* trigonal Hg$_6$S$_2$Se$_3$Te (P3m1, trigonal): r2SCAN formation energy -0.20 eV atom⁻¹
* rhombohedral Hg$_7$S$_4$Se$_3$ (R3m, rhombohedral): LAK (remark: doubtful: it includes the strain energy of another functional's geometry) formation energy -0.05 eV atom⁻¹
* hexagonal Zr$_6$AlSiC$_4$ (P-6m2, hexagonal): PBEsol (remark: doubtful: it includes the strain energy of another functional's geometry) formation energy -0.87 eV atom⁻¹
* tetragonal hafnium titanium oxide (HfTiO$_4$) (P4/nbm, tetragonal), (001) plane strained biaxially by -0.8%: SevenNet-0 (machine-learned potential) E(ε) − E(0) 1.751 meV per atom, average of the two in-plane principal stresses (tension taken as positive) -3.342 GPa